First-principles data

Q: What does PBEsol on HSE06 geometries give for B on C's site next to interstitial O in 4H-SiC (P63mc) (4H polytype, charge 0, spin 1/2, on the hexagonal site of C, about Cs symmetry, nucleus: Si with 1 O at 1.63 Å and 3 C at 1.85 Å, 2.68 Å from the atom with the most spin) (remark: this charge is never the stable one; the isotropic part lacks core polarization)?
A: The ²⁹Si isotropic hyperfine coupling constant is -59.2 MHz and the axial component b of the ²⁹Si hyperfine tensor (A∥ = a + 2b) is -4.69 MHz.

Task: estimate the r2SCAN on HSE06 geometries result for F on O's site next to a vacancy of Si in alpha-quartz SiO2 (P3221) (charge 0, spin 1/2, about C1 symmetry, nucleus: Si with 4 O at 1.61 to 1.65 Å, 1.65 Å from the atom with the most spin) (remark: the isotropic part lacks core polarization).
Answer: ²⁹Si isotropic hyperfine coupling constant 45.6 MHz and axial component b of the ²⁹Si hyperfine tensor (A∥ = a + 2b) -1.09 MHz

Task: estimate the r2SCAN on HSE06 geometries result for interstitial Ta in β-Si3N4 (P63/m) (charge +3, spin 1, about S6 symmetry, nucleus: Si with 4 N at 1.72 to 1.75 Å, 4.55 Å from the atom with the most spin, mean of 6 alike) (remark: the isotropic part lacks core polarization).
Answer: ²⁹Si isotropic hyperfine coupling constant -0.48 MHz and axial component b of the ²⁹Si hyperfine tensor (A∥ = a + 2b) -0.13 MHz

Q: What does HSE give for a vacant silicon site (VSi) in disilicon dinitride oxide (Cmc2₁) (charge -1, spin 1/2, about C1 symmetry, nucleus: Si with 2 O at 1.66 to 1.81 Å and 3 N at 1.81 to 2.01 Å, part of the defect, 3.55 Å from the atom with the most spin) (remark: this charge is never the stable one; the isotropic part lacks core polarization)?
A: The ²⁹Si isotropic hyperfine coupling constant is 0.35 MHz and the axial component b of the ²⁹Si hyperfine tensor (A∥ = a + 2b) is -0.31 MHz.